| Crystal | Space group | System | Functional | Result |
|---|---|---|---|---|
| rhombohedral Ta4MoSe9S | R3m, No. 160 | - | r2SCAN+rVV10 | magnetization M 0.19 μ_B/atom |
| PaMo6S8 | R-3 | - | DFT-HSE06 | calculated band gap 1.39 eV |
| tetragonal WPd6Ga | P4/mmm, No. 123 | - | DFT-r2SCAN | interband ε_2 at 3 eV 18; interband ε_2 at 5 eV 6.8 |
| triclinic ordered Cs0.5K0.5CoCl4 | P-1, No. 2 | - | DFT-HSE06 | calculated band gap 2.55 eV |
| orthorhombic PdAuBi | Cmcm, No. 63 | - | DFT-r2SCAN | reflectance at 450 nm 63 %; reflectance at 550 nm 66 %; reflectance at 633 nm 66 %; reflectance at 650 nm 65 % |
| orthorhombic AgZr2F11 | Ibam, No. 72 | - | DFT-r2SCAN | average QTAIM atomic volume of Ag 15.1 Å³; average QTAIM atomic volume of Zr 10.1 Å³; average QTAIM atomic volume of F 15.4 Å³ |
| orthorhombic LaPt3B | Imma, No. 74 | - | DFT-r2SCAN | unscreened Drude plasma frequency ħω_p 2.80 eV; lowest bare plasma energy over all polarisations 2.42 eV; lowest plasmon energy 14.11 eV; solar absorptance of an opaque sample 45 %; visible light transmission (VLT) through a 10 nm film 25 %; hyperbolic spectral bandwidth Δ(ħω) 0.00 eV |
| monoclinic AuNpI6 | C2/m, No. 12 | - | r2SCAN+rVV10 | volume per atom 39.8 Å3/atom |
| Sr3Tc2O7 | I4/mmm | - | DFT-r2SCAN | bulk modulus K 157 GPa |
| tetragonal La2PdZnAs2O2 | P-4m2, No. 115 | - | DFT-r2SCAN | shortest La–O distance 2.38 Å; shortest Pd–As distance 2.54 Å; shortest Zn–As distance 2.54 Å |
| Pd12SnBi3 | P4/mmm | - | DFT-r2SCAN | volume per atom 16.9 Å3/atom |
| monoclinic Cs2VH4F10 | P21/c, No. 14 | - | r2SCAN+U shifted to the HSE06 gap | refractive index n_c at 589 nm 1.44; refractive index at 589 nm for light polarized along b 1.46; refractive index at 589 nm normal to the bc plane 1.50 |
| tetragonal LiMgVF6 | P42nm, No. 102 | - | r2SCAN+U | E above hull 0.0 meV/atom; D_calc 3.36 g/cm3 |
| rhombohedral Ag2TeBr6 | R-3, No. 148 | - | r2SCAN + SOC | spin splitting of the valence band 0.00 meV; valence-band spin-splitting strength α_v 0.00 eV Å; conduction-band spin splitting 0.00 meV; spin-splitting parameter α of the conduction band 0.00 eV Å |
| PtGaF6 | P-1 | - | DFT-HSE06 | max. abs. magnetic moment per Pt atom (within atomic spheres) 0.57 μB |
| orthorhombic ordered Ba0.75Sr0.25 | Immm, No. 71 | - | DFT-r2SCAN | shortest Ba–Sr distance 4.35 Å |
| monoclinic MgNi3(P2O7)2 | P21/c, No. 14 | - | r2SCAN+U | single-crystal elastic constant C11 154 GPa; single-crystal elastic constant C12 71.5 GPa; single-crystal elastic constant C13 87.9 GPa; single-crystal elastic constant C22 196 GPa; single-crystal elastic constant C23 96.3 GPa; single-crystal elastic constant C33 232 GPa |
| tetragonal Y5Sb4Te | I4/m, No. 87 | - | r2SCAN+rVV10 | volume-specific absorption cross-section σ_abs/V of a small sphere in H₂O (400–700 nm) 12 μm²/μm³; volume-specific absorption cross-section σ_abs/V of a small sphere in H₂O (700–1350 nm) 4.1 μm²/μm³ |
| Sc2ZrIr3 | Cmmm | - | DFT-r2SCAN | shortest Sc–Ir distance 2.80 Å; shortest Zr–Ir distance 2.80 Å |
| orthorhombic Y2TiCo2 | Immm, No. 71 | - | DFT-r2SCAN | 4d orbital population per Y atom (occupied states) 2.2; centre of gravity of the occupied Y 4d states with respect to the Fermi energy -1.85 eV; 3d orbital population per Ti atom (occupied states) 2.9; centre of gravity of the occupied Ti 3d states with respect to the Fermi energy -1.58 eV; 3d orbital population per Co atom (occupied states) 7.9; centre of gravity of the occupied Co 3d states with respect to the Fermi energy -1.99 eV |
| WCr3 | P4/mmm | - | DFT-r2SCAN | CIELAB lightness 81; a* value 0.00; CIELAB b* (+ yellow, − blue) 0.00; C* 0.00 |
| Ag7Zn2Sn2 | Cm | 119Sn Mössbauer spectrum | DFT-r2SCAN | Sn isomer shift relative to CaSnO3 or SnO2 2.08 mm/s; quadrupole splitting ΔE_Q of Sn -0.66 mm/s; V_zz(Sn) 7.80 ×10²¹ V/m²; electric field gradient asymmetry η at the tin nucleus 0.39 |
| CsLi2BS3 | Pnma | - | DFT-r2SCAN | effective mass of electrons 1.30 mₑ |
| monoclinic Rb2Cu3F8 | C2/m, No. 12 | - | DFT-r2SCAN | formation energy from the elements -2.18 eV per atom |